Crystal	Space group	Case	Method	Remark	Result
alpha-quartz SiO2	No. 154	Ge–H defect pair (Ge(Si)–H(i)), total spin moment of 0 μB in the +1 charge state and 1 μB in the 0 charge state	HISS	it has rearranged away from the named sites; one charge is never the lowest (negative U); one vibration describes it poorly; such barriers missed their lab check, and real ones can be far lower	classical thermal barrier for electron capture from the 1D configuration-coordinate model, starting charge state +1 0.13 eV; ΔEb for e⁻ capture (Marcus), initial charge state +1 0.00 eV; ΔEb for hole capture, q = 0 (classical, from potential energy curves along the configuration coordinate) 1.72 eV; activation barrier for capture of a hole at charge 0, Marcus model 0.57 eV
cubic diamond (C)	-	substitutional W (W(C)), total spin moment of 0 μB in the -2 charge state and 1 μB in the -3 charge state	hybrid DFT (HSE06)	an unsure charge correction; such barriers missed their lab check, and real ones can be far lower	classical thermal barrier for electron capture from the 1D configuration-coordinate model, starting charge state -2 0.09 eV; ΔEb for e⁻ capture (Marcus), initial charge state -2 0.07 eV
Si	-	Te–C defect pair (Te(Si)–C(i)), total spin moment of 1 μB in the +1 charge state and 0 μB in the 0 charge state	hybrid DFT (HSE06)	from an extrapolated curve; such barriers missed their lab check, and real ones can be far lower	ΔEb for hole capture, q = 0 (classical, from potential energy curves along the configuration coordinate) 0.65 eV
ZnGaInO4	No. 10	N–Si defect pair (N(O)–Si(Ga)), ordered-cation cell, O site, neighbours 2 Ga + 2 Zn, d_avg = 2.03 Å, M = 0 μB (q = +2), M = 1 μB (q = +1), metastable at q = +2	hybrid DFT (HSE06)	a lower electronic state was found; one vibration describes it poorly; such barriers missed their lab check, and real ones can be far lower	classical thermal barrier for electron capture from the 1D configuration-coordinate model, starting charge state +2 0.15 eV; ΔEb for hole capture, q = +1 (classical, from potential energy curves along the configuration coordinate) 0.69 eV
monoclinic HfO2	-	S–vacancy defect pair (S(O)–Va(O)), 3-fold Hf-coordinated O site (mean distance 2.08 Å) and 3-fold Hf-coordinated O site (mean distance 2.08 Å), total magnetic moment 1 μB for q = +3 and 0 μB for q = +2, metastable configuration for q = +3	DD-r2SCAN	it has rearranged away from the named sites; one charge is never the lowest (negative U); the host also self-traps holes; from an extrapolated curve; such barriers missed their lab check, and real ones can be far lower	ΔEb for hole capture, q = +2 (classical, from potential energy curves along the configuration coordinate) 0.00 eV
AlN	-	substitutional O on the N site (O(N)), total spin moment of 0 μB in the +1 charge state and 1 μB in the 0 charge state	DFT (r2SCAN)	one charge is never the lowest (negative U); from an extrapolated curve; such barriers missed their lab check, and real ones can be far lower	classical thermal barrier for electron capture from the 1D configuration-coordinate model, starting charge state +1 0.22 eV; ΔEb for e⁻ capture (Marcus), initial charge state +1 0.25 eV; activation barrier for capture of a hole at charge 0, Marcus model 2.00 eV
wurtzite GaN	P63mc	interstitial Ta, net spin 0 μB at charge +3 and 1 μB at charge +2	DFT (r2SCAN)	the same atoms are lower as another defect; such barriers missed their lab check, and real ones can be far lower	ΔEb for hole capture, q = +2 (classical, from potential energy curves along the configuration coordinate) 0.87 eV
bixbyite In2O3	-	Mo–H defect pair (Mo(In)–H(i)), In site in a shell of 6 O, mean radius 2.19 Å, charge states +3 and +2 with net moments of 1 μB and 2 μB respectively	hybrid DFT (HSE06)	the pair isn't bound at some charges; from an extrapolated curve; such barriers missed their lab check, and real ones can be far lower	classical thermal barrier for electron capture from the 1D configuration-coordinate model, starting charge state +3 0.05 eV; ΔEb for e⁻ capture (Marcus), initial charge state +3 0.05 eV
alpha-Al2O3	No. 167	Ge–vacancy defect pair (Ge(Al)–Va(O)), spin state with total moment 0 μB for defect charge +3 and 1 μB for defect charge +2, metastable form of the defect at charge +3	DD-r2SCAN	one charge is never the lowest (negative U); the pair isn't bound at some charges; such barriers missed their lab check, and real ones can be far lower	ΔEb for hole capture, q = +2 (classical, from potential energy curves along the configuration coordinate) 0.39 eV; activation barrier for capture of a hole at charge +2, Marcus model 0.30 eV
ZrHfO4	No. 7	substitutional Al on the Zr site (Al(Zr)), total spin moment of 1 μB in the 0 charge state and 0 μB in the -1 charge state	DD-r2SCAN	the same atoms are lower as another defect; the host also self-traps holes; from an extrapolated curve; such barriers missed their lab check, and real ones can be far lower	ΔEb for hole capture, q = -1 (classical, from potential energy curves along the configuration coordinate) 0.00 eV
wurtzite ZnO	P63mc	N on O's site next to a vacancy of Zn, net spin 0 μB at charge +3 and 1 μB at charge +2, in a metastable form at charge +2	DD-r2SCAN	it has rearranged away from the named sites; the same atoms are lower as another defect; one charge is never the lowest (negative U); from an extrapolated curve; such barriers missed their lab check, and real ones can be far lower	classical thermal barrier for electron capture from the 1D configuration-coordinate model, starting charge state +3 0.00 eV; ΔEb for e⁻ capture (Marcus), initial charge state +3 0.01 eV; activation barrier for capture of a hole at charge +2, Marcus model 0.00 eV
4H-SiC	-	Sc–Sc defect pair (Sc(Si)–Sc(Si)), on two quasi-cubic Si lattice sites, total spin moment 1 μB in the -1 charge state and 0 μB in the -2 charge state	hybrid DFT (HSE06)	the pair isn't bound at some charges; such barriers missed their lab check, and real ones can be far lower	classical thermal barrier for electron capture from the 1D configuration-coordinate model, starting charge state -1 2.12 eV; ΔEb for e⁻ capture (Marcus), initial charge state -1 2.46 eV; activation barrier for capture of a hole at charge -2, Marcus model 0.23 eV